Simulation summary

Q: What does DFT (r2SCAN) give for Mo_Al in 2H-aluminum nitride (-1 charge state with 4 unpaired e⁻) (remark: rough, as an atom is too loosely held to be harmonic)?
A: The on-site force constant of Mo (softest direction) is 6.7 eV/Å², the on-site force constant of Mo (intermediate direction) is 14.4 eV/Å² and the on-site force constant of Mo (stiffest direction) is 20.8 eV/Å².